PBEsol predicts that Ti2MoGe6 in C222 has a density of states within about 0.2 eV of the Fermi level of 0.333 states/eV per atom, a shear modulus (Hill average) of 111.8 GPa, a Young's modulus (Hill average) of 266.7 GPa, a Poisson's ratio (Hill average) of 0.193, a longitudinal speed of sound in a polycrystal of 6.211 km/s and a transverse speed of sound in a polycrystal of 3.831 km/s.
rMS-RPBEl predicts that WAs in I41md has a density of states within about 0.2 eV of the Fermi level of 0.625 states/eV per atom and a mean Fermi velocity of 4.186 10⁵ m/s.
MVS gives SnSbSe2 in P21/m (-1.5% biaxial strain in the (001) plane) a density of states within about 0.2 eV of the Fermi level of 0.182 states/eV per atom.
PBEsol predicts that EuAuZn2Ge in I4mm (remark: doubtful) has a density of states within about 0.2 eV of the Fermi level of 1.282 states/eV per atom.
LDA predicts that rock-salt ZnS in Fm-3m (-2.4% biaxial strain in the (001) plane) has a density of states within about 0.2 eV of the Fermi level of 0.188 states/eV per atom, a mean Fermi velocity of 4.323 10⁵ m/s, an energy relative to the unstrained cell of 10.96 meV/atom and a mean in-plane stress, positive in tension of -5.074 GPa.
r²SCAN gives TiTaCu5Pt in Pmm2 (-3.6% biaxial strain in the (001) plane) a density of states within about 0.2 eV of the Fermi level of 0.638 states/eV per atom and a mean in-plane stress, positive in tension of -9.309 GPa.
r²SCAN gives YRu3Si2 in P6/mmm (+1% biaxial strain in the (10-10) plane) (remark: doubtful) a density of states within about 0.2 eV of the Fermi level of 0.883 states/eV per atom.
r²SCAN gives Mg7Sn in P-6m2 (remark: doubtful) a density of states within about 0.2 eV of the Fermi level of 0.436 states/eV per atom.
rev-vdW-DF2 predicts that Ti3S2Te4 in P3m1 has a density of states within about 0.2 eV of the Fermi level of 0.485 states/eV per atom.
r²SCAN gives CuNi2AuIn2 in Cmmm a density of states within about 0.2 eV of the Fermi level of 0.572 states/eV per atom.
r²SCAN gives LaPdAl in C2/m a density of states within about 0.2 eV of the Fermi level of 0.478 states/eV per atom, a shear modulus (Hill average) of 31.62 GPa, a Young's modulus (Hill average) of 82.49 GPa, a Poisson's ratio (Hill average) of 0.305, a longitudinal speed of sound in a polycrystal of 4.167 km/s and a transverse speed of sound in a polycrystal of 2.208 km/s.
r2SCAN+SOC predicts that LaZr in Pm-3m (remark: doubtful) has a density of states within about 0.2 eV of the Fermi level of 1.466 states/eV per atom and a mean Fermi velocity of 2.931 10⁵ m/s.
HISS+SOC predicts that HfNi4Cd in F-43m has a density of states within about 0.2 eV of the Fermi level of 0.458 states/eV per atom.
PBEsol gives Sc3Mn2Pd in P4/mmm a density of states within about 0.2 eV of the Fermi level of 0.996 states/eV per atom, a spin polarisation near the Fermi level of -50.10 % and a largest spin moment on one atom of 2.061 μB.
r²SCAN predicts that IrGe in P213 has a density of states within about 0.2 eV of the Fermi level of 0.158 states/eV per atom.
r²SCAN gives Pb2CuWO6 in Fm-3m (on the lattice of Pb2MnWO6) a density of states within about 0.2 eV of the Fermi level of 0.219 states/eV per atom, a spin polarisation near the Fermi level of -100 % and a largest spin moment on one atom of 0.677 μB.